Compound & Case & Theory & Remark & Energy relative to AbC AbbA stacking [meV per unit cell] & Interlayer spacing d (between the facing atomic planes) [Å] \\
\hline
bilayer of GaSe-type GaInSe2 (Se-Ga-In-Se from the bottom) on SnSe2 in AbC BccB stacking & site order bottom to top, uppercase = anion, coherently strained layers & rev-vdW-DF2 & not checked against measurements; sensitive to the choice of valence shells & 10.38 & 3.092 \\